Task: estimate the r2SCAN result for the (230) surface of Ag2BeSiSe4 [Pc] (remark: perhaps lowered by a distortion).
Answer: surface energy 0.24 J/m2

Q: What does r2SCAN give for HoNi4Zn8 [I4/mmm]?
A: The bulk modulus is 127 GPa.

Task: estimate the r2SCAN result for the (100) surface plane of B2 nickel beryllide (non-spin-polarized).
Answer: surface energy 2.80 J/m2

Task: estimate the r2SCAN+rVV10 result for a neutral vacancy on the Te sublattice in Ag$_2$CdSiTe$_4$ [I$\bar{4}$].
Answer: change of the net moment by a vacancy 0.00 μB

Q: What does RPBE give for the (102) surface plane of Pt$_6$Si$_5$ [P2$_1$/m] (remark: perhaps lowered by a distortion)?
A: The surface energy is 1.25 J/m2.

Q: What does r2SCAN+rVV10 give for KSmS$_2$ [R$\bar{3}$m]?
A: The density is 3.95 g/cm³ and the energy above competing phases is -178 meV/atom.

Q: What does r2SCAN give for Rh$_3$Sn$_2$ [P$\bar{3}$m1]?
A: The net magnetic moment is 0.00 μB/atom.

Task: estimate the r2SCAN+U+rVV10 result for Ca$_4$MgFe$_8$O$_{17}$ [P1].
Answer: shear modulus 67 GPa and Young's modulus 176 GPa

Task: estimate the r2SCAN result for a neutral vacancy on the Pt sublattice in ErPtSi [Pnma] (remark: 4f moments left out).
Answer: change of the net moment by a vacancy 0.00 μB

Q: What does r2SCAN give for the (100) surface plane of Pb$_3$(PO$_4$)$_2$ (lead phosphate) [C2/c]?
A: The semilocal electron affinity is 1.76 eV and the semilocal ionisation energy is 5.93 eV.

Q: What does HSE06 give for Zn$_{12}$HfTi$_{23}$O$_{60}$ [Cm]?
A: The calculated band gap is 4.48 eV.

Q: What does r2SCAN, from the Fermi surface give for HoNiAl$_4$ [Cmcm]?
A: The mean plasma frequency is 4.44 eV.

Q: What does r2SCAN+U+rVV10 give for CrOF [Pmn2$_1$]?
A: The formation energy is -2.63 eV/atom.

Task: estimate the HSE06 result for Cs2Mg3SnP4 [Ibam].
Answer: calculated least direct gap 2.19 eV and calculated band gap with spin-orbit coupling 2.19 eV

Q: What does r2SCAN give for ullmannite-type PdSbS [P2$_1$3]?
A: The formation energy is -0.45 eV/atom.

Task: estimate the HSE06 result for Cs$_2$AgScCl$_6$ [Fm$\bar{3}$m].
Answer: calculated least direct gap 4.92 eV and calculated band gap with spin-orbit coupling 4.86 eV

Task: estimate the r2SCAN result for the (310) surface plane of HgCd$_4$O$_5$ [I4/m].
Answer: surface energy 0.62 J/m2

Q: What does HSE06 give for Pb6GeO8 [F-43m]?
A: The calculated least direct gap is 3.34 eV and the calculated band gap with spin-orbit coupling is 3.03 eV.

Q: What does r2SCAN+rVV10, against HSE06's band edges give for a N-for-Se substitution in Mg$_2$TeSe [R3m]?
A: The defect's acceptor level, above the valence-band top is 0.52 eV and the defect's deepest level, from the nearer band edge is 0.52 eV.

Q: What does r2SCAN+rVV10 give for La$_2$PbHO [P4/nmm]?
A: The net magnetic moment is 0.00 μB/atom.

Task: estimate the r2SCAN+rVV10 result for stannite-type copper cadmium tin selenide.
Answer: shear modulus 21 GPa and Young's modulus 57 GPa

Task: estimate the r2SCAN result for TiRh$_8$ [I4/mmm].
Answer: volume 13.9 Å³/atom

Q: What does r2SCAN+rVV10 give for the (013) surface plane of Sc$_3$InS [Pnma]?
A: The surface energy is 1.46 J/m2.

Q: What does r2SCAN give for FePd6Au [Fm-3m]?
A: The shear modulus is 56 GPa and the Young's modulus is 153 GPa.

Task: estimate the r2SCAN result for the (011) surface plane of Sc$_2$CuGe [P2$_1$/m].
Answer: surface energy 1.35 J/m2

Task: estimate the r2SCAN+rVV10, with faces that a learned potential relaxed and DFT didn't result for ScPtIn [P$\bar{6}$2m] (face: (1 0 0)).
Answer: formation energy of a 5 nm particle, from slabs that a learned potential relaxed and DFT didn't -0.778 eV per atom

Task: estimate the HSE06 result for KTl$_4$Se$_2$I [I4/mcm].
Answer: calculated least direct gap 0.68 eV

Q: What does r2SCAN give for Mg2Ag5In [Pbam]?
A: The formation energy is -0.13 eV/atom.

Q: What does r2SCAN give for Pd$_2$Cu$_5$Al [Pbam]?
A: The density is 9.18 g/cm³, the energy above competing phases is 35 meV/atom, the cohesive energy is 4.19 eV/atom and the states at Fermi level is 0.24 per eV per atom.

Q: What does r2SCAN give for Ca$_7$SiN$_6$ [Pbcn]?
A: The density is 3.07 g/cm³, the energy above competing phases is -12 meV/atom and the cohesive energy is 4.59 eV/atom.

Task: estimate the r2SCAN result for a neutral vacancy on the N sublattice in BaSrV$_4$N$_8$ [P$\bar{3}$1m].
Answer: change of the net moment by a vacancy 0.93 μB

Q: What does G0W0 with spin-orbit coupling give for Ba$_2$SiSe$_4$ [P2$_1$/m]?
A: The calculated band gap is 3.91 eV.